DFT results

At the HSEsol level, the point defect O_i^0 in tetragonal Cs4O5At in I4 (supercell size: 30 atoms) (remark: doubtful: the average over energy may be far from the value at the Fermi level itself, and can even change the other way) shows a density of states within about 0.4 eV of the Fermi level of 0.232 states/eV per atom. At the HSE06 hybrid DFT level, monoclinic InAgMgSe3(010) in Cm (film thickness 4.2 Å) shows a mean distance to the nearest neighbour of 2.524 Å, a distance between the film's outermost nuclei of 2.950 Å and a shortest distance between two atoms of 2.510 Å.